| crystal | space group | system | theory | result |
|---|---|---|---|---|
| W2C | P-31m | neutral W vacancy, 27-atom cell | r²SCAN | D(E) averaged from about 0.4 eV below to about 0.4 eV above EF 0.450 states/eV per atom |
| Ga4PAs2Sb | Pmm2 | - | MACE-MPA-0 (machine-learned potential) | heat of formation -0.30 eV/atom |
| (11-20) PdNi2 surface | P-3m1 | 6.5 Å film | PBEsol | γ_surf 2.17 J m-2 |
| 2H delafossite copper(I) gallium oxide | - | nickel atom occupying a copper lattice site, 1 in 8 | PBE | net spin magnetisation per cell 1 μB; largest on-site spin moment 0.623 μB |
| VWC | Pmn2_1 | - | PET-OMAD-S (machine-learned potential) | heat of formation -0.36 eV/atom |
| ordered AlP0.5As0.5 | Pm | neutral phosphorus vacancy (site 1 of 3), 24-atom cell, from the pure elements | r²SCAN | energy of formation 4.60 eV |
| (10-10) Zr2CAl MAX phase surface | - | 5.7 Å film | r²SCAN | D(E) averaged from about 0.2 eV below to about 0.2 eV above EF 0.857 states/eV per atom |
| ordered In0.5Ga0.5P0.5As0.5 | P3m1 | - | PET-OMAD-S+D3(BJ) (machine-learned potential) | heat of formation -0.21 eV/atom |
| ordered HfSn0.5Ge0.5O4 | Immm | scandium atom occupying a hafnium lattice site, 1 in 6 | PET-OMAD-S (machine-learned potential) | ΔE_sub 1.85 eV |
| SnHgSeTe | R3m | 2D form, 2 layers | PBEsol+D3 | D(E) averaged from about 0.2 eV below to about 0.2 eV above EF 0.162 states/eV per atom |
| (100) ordered In0.4Al0.6As surface | Imm2 | 4.1 Å film | MS2 | ionisation energy 5.63 eV |
| (0001) MoSn2 surface | P6_222 | 4.9 Å film | PBE | electron work function 4.47 eV |
| (010) ordered ZnS0.75Se0.25 surface | Cm | 3.8 Å film | PET-OMAD-S (machine-learned potential) | γ_surf 0.36 J m-2 |
| Ta4N5 | I4/m | S substituting for N (5-fold site), 1 in 20 | PBEsol | ΔE_sub 2.43 eV |
| ordered W0.5Mo0.5Se1.5Te0.25S0.25 | - | 2D form | MACE-MPA-0 (machine-learned potential) | enthalpy of mixing from the two-dimensional end members WMoSe3Te and WMoSe3S of the same structure type -2.493 meV per atom |
| YScN2 | P3m1 | zirconium atom occupying an yttrium lattice site (site 1 of 3), 1 in 9 | SevenNet-l3i5 (machine-learned potential) | ΔE_sub -0.59 eV |